{"formula": "In-Ga-Zn oxide (amorphous, 10:1:1 metal atomic ratio)", "case": "In atom (bonded to 6 O; 3.87 Å from the defect) at an O vacancy holding one H (charge -1; as H on metal; the missing O was bonded to 3 In and 1 Zn; nearest metals In at 1.7 Å, In at 2.0 Å, In at 2.3 Å, In at 3.5 Å and In at 3.9 Å)", "xc": "DFT (r2SCAN)", "remark": "such values missed their lab check, which had only other elements; a learned potential made the glass; it may ionize in a larger cell; metals trap two of the electrons, and in HSE06 such forms are almost never as stable as charge +1", "¹¹⁵In C_Q [MHz]": -231, "ηQ": 0.18}
{"formula": "cubic Laves phase SrPd2", "sg": "Fd-3m, #227", "case": "r2SCAN structure", "xc": "r2SCAN + SOC", "resistivity–mean free path product, constant-λ approximation [×10⁻¹⁶ Ω m²]": 31.7}
{"formula": "α-cristobalite SiO2(101) with 4.9 Si-H per nm²", "case": "etch step (*O)3SiH + HF(g) + H2O(g) → (*O)3SiF + H2(g) + H2O(g) (HF replacing H, with H2O as the proton's relay), 1.63 nm² cell", "xc": "RPBE//r2SCAN+rVV10", "remark": "not checked against measurements", "energy of co-adsorption of both molecules prior to reaction (exothermic negative) [eV]": -0.25, "energy of reaction for infinitely separated reactants and products [eV]": -1.24, "adsorbed product complex energy with respect to the isolated reactants [eV]": -1.23, "ΔE_des for removal of both gas-phase products [eV]": 0.00}
{"formula": "the gas-phase dissociative electron attachment e⁻ + BMe2(NCO) → BMe2 + NCO⁻", "xc": "CCSD(T)//ωB97X-D3(BJ)", "remark": "not checked against measurements", "thermochemical threshold Eth(0 K) [eV]": 2.28}
{"formula": "decomposition of adsorbed Mo(CO)5 to adsorbed Mo(CO)4 and adsorbed CO on the Mo(321) surface", "xc": "optB88-vdW//rev-vdW-DF2", "remark": "the same calculation in rev-vdW-DF2 missed its lab check; the barrier may be too low, as DFT didn't follow the whole path", "activation barrier relative to the adsorbed reactant [eV]": 0.10}
{"formula": "Cu adatom on Al-terminated D513 Cu2Al3(0001)", "case": "ideal cut", "xc": "RPBE", "remark": "not checked against measurements; another, rearranged cut of this plane is lower; this ideal face wouldn't be stable in equilibrium", "effective formation energy (stoichiometric bulk reference, 300 °C) [eV]": 0.05}
{"formula": "an isolated pair of neutral Br and Kr atoms", "case": "lowest electronic state found, head-on collision, by centre-of-mass energy", "xc": "scalar-relativistic LDA", "remark": "not checked against measurements", "r_min at 1 eV [Å]": 2.257, "r_min at 3 eV [Å]": 2.045, "r_min at 10 eV [Å]": 1.749, "r_min at 30 eV [Å]": 1.443, "r_min at 100 eV [Å]": 1.130, "r_min at 300 eV [Å]": 0.856}
{"formula": "NiAl", "sg": "Pm-3m, #221", "case": "zirconium on a nickel site at an antiphase domain boundary lying on (112), with a shift of 1/2[11-1]", "xc": "DFT (r2SCAN)", "QTAIM charge of Zr in the site adjacent to the fault plane [e]": 1.01, "shortest interatomic distance from Zr at the site adjacent to the fault plane (closest site) [Å]": 2.558, "zirconium Bader net charge away from the fault (bulk-like site) [e]": 0.85, "Zr nearest-neighbour distance far from the fault plane [Å]": 2.651, "ΔV_rel at a site remote from the fault plane [Å³]": 16.9}